AM05 predicts that La2RuAlO6 (P4/mmm) (pressure: 12 GPa) has a calculated band gap of 0.0 eV.